DFT results

tristrontium diarsenide in Immm, (100)-oriented surface, d<sub>slab</sub> = 13.7 Å by r²SCAN+SOC (remark: doubtful: it includes the strain energy of another functional's geometry) → surface energy 0.8 J/m²
In<sub>7</sub>GaPAs<sub>7</sub> in P1, Sb<sub>As</sub> center (site 5 of 7), sublattice concentration 1/14 by r²SCAN+D3(BJ)-ATM → theoretical widest gap near the Fermi level 0.303 eV, theoretical gap between filled and empty levels 0.303 eV
IrIn<sub>3</sub> in Pnma, (010)-oriented surface, d<sub>slab</sub> = 8.3 Å by DFT-r2SCAN (remark: doubtful) → density of states within about 0.2 eV of the Fermi level 0.467 states/eV per atom
NiCu<sub>5</sub> in P-3m1, (10-10)-oriented surface, d<sub>slab</sub> = 8.7 Å by r²SCAN+rVV10 → net moment 0.1 μB per atom
NbPt<sub>2</sub> in I4/mmm by DFT-PBEsol (remark: without LO-TO splitting) → top optical phonon 177 cm⁻¹
Ti<sub>2</sub>FePt in P4/mmm by DFT-r2SCAN → lattice constant a 2.868 Å, lattice constant c 6.843 Å, density 10.22 g/cm³, mean distance to the nearest neighbour 2.594 Å, shortest distance between two atoms 2.530 Å
Ti<sub>5</sub>Zn<sub>2</sub>Al in I4/mmm, (100)-oriented surface, d<sub>slab</sub> = 4.0 Å by DFT-r2SCAN → work function 3.8 eV
TiSiC<sub>2</sub> in Pmc2<sub>1</sub> by WC → hole mass (harmonic mean over directions) 0.564 m_e
Pd<sub>2</sub>Au<sub>6</sub>Al in C2/m, (110)-oriented surface, d<sub>slab</sub> = 11.6 Å by DFT-PBEsol → surface energy 1.4 J/m²
CrCo<sub>2</sub> in Cmcm, (010)-oriented surface, d<sub>slab</sub> = 6.4 Å by DFT-r2SCAN (remark: doubtful: it includes the strain energy of another functional's geometry) → surface energy 2.7 J/m²
Bi<sub>2</sub>Ge<sub>2</sub>O<sub>7</sub> in C2/m, (110)-oriented surface, d<sub>slab</sub> = 11.3 Å by DFT-r2SCAN → surface energy 0.5 J/m²
Ga<sub>12</sub>Sn<sub>3</sub>Sb<sub>6</sub>Te<sub>2</sub>S in Fmm2 by DFT-PBEsol → volume 28 Å³ per atom
Nb<sub>4</sub>Ru in R-3m by DFT-r2SCAN → volume 17 Å³ per atom
Ga<sub>3</sub>Al<sub>4</sub>P<sub>7</sub> in Imm2, In<sub>Al</sub> center (site 1 of 2), sublattice concentration 1/8 by CAM-B3LYP → theoretical widest gap near the Fermi level 5.009 eV, theoretical gap between filled and empty levels 5.009 eV
CoFCl in P2<sub>1</sub>/m, freestanding sheet, number of layers: 1 by rVV10 → mean electron mass 4.21 electron masses
Ru<sub>5</sub>Co<sub>3</sub> in P3m1 by DFT-PBEsol → lowest optical phonon at the zone centre (negative if imaginary) 66.39 cm⁻¹
Ti3CrPt12 in P4/mmm, neutral Pt vacancy (site 3 of 5), 32-atom cell, from the pure elements by MS1 (remark: doubtful: it includes the strain energy of another functional's geometry) → defect formation energy 2.5 eV
Ni3AuC in Pm-3m by DFT-HSE06 → largest spin moment on one atom 0.379 μB
AgCu<sub>2</sub>Al in Pmmn by EAM (force field) (remark: without LO-TO splitting) → top optical phonon 278 cm⁻¹
TiRu<sub>5</sub>Al<sub>4</sub> in P4/mmm, (110)-oriented surface, d<sub>slab</sub> = 8.5 Å by HISS (remark: doubtful: it includes the strain energy of another functional's geometry) → surface energy 2.7 J/m²
NiBiTe in P3m1, (11-20)-oriented surface, d<sub>slab</sub> = 12.0 Å by DFT-PBEsol → density of states within about 0.2 eV of the Fermi level 0.462 states/eV per atom
NbGeAs in P4/nmm, (100)-oriented surface, d<sub>slab</sub> = 8.9 Å by DFT-r2SCAN → mean distance to the nearest neighbour 2.625 Å, distance between the film's outermost nuclei 7.474 Å, shortest distance between two atoms 2.584 Å
CeCuOTe in P4/nmm, (100) surface, 4.0 Å film by DFT-PBEsol → work function 3.4 eV
Ta3Nb4N7 in Amm2, O substituting for N (site 1 of 7), 7.14% O by DFT-HSE06 → density of states within about 0.4 eV of the Fermi level 0.097 states/eV per atom